Computed values

formula  symmetry  system  theory  shortest bond length of Li at the dislocation core in the +1 charge state [Å]  net atomic charge of Li at the dislocation core from Löwdin population analysis, charge state +1 [e]  distance from the dislocation core center to the most stable site, q = +1 [Å]  Voronoi excess volume, before segregation, of its most favourable core site at charge +1 [%]
GaN  P6_3mc  interstitial Li at the threading mixed (a+c) dislocation, Burgers vector 1/3⟨11-23⟩, line along [0001], glide plane (1-100), lowest core structure found, one defect per 10.4 Å of line  DFT-r2SCAN  1.86  0.80  2.5  11.0